First-principles data

Ba8Mn3Ta4O24 (space group P-3m1)
functional: r2SCAN+U
computed E_gap: 1.5 eV

AuNbSe4 (space group C2/m)
functional: r2SCAN+rVV10
V/N: 22 Å³/atom

PbSnSe2 (0001) (space group R-3m, No. 166)
functional: r2SCAN+rVV10
surface formation energy: 0.4 J/m²

AlTi3O6 (space group P2/c)
functional: r2SCAN
bulk elastic modulus: 235 GPa

ScZr3N5 (space group R3), no spin
functional: r2SCAN
V/N: 11 Å³/atom

MoMnGe (space group Pnma)
functional: PBEsol
crystal density: 9.07 g/cm^3
formation energy ΔEcp relative to the most competing phases: 76 meV atom⁻¹
DOS at the Fermi level: 0.70 per eV per atom

RhHfO2(BO3) (space group Cc, No. 9)
functional: r2SCAN
V/N: 10 Å³/atom

hexagonal NbB2, NM calculation
functional: r2SCAN
V/N: 9 Å³/atom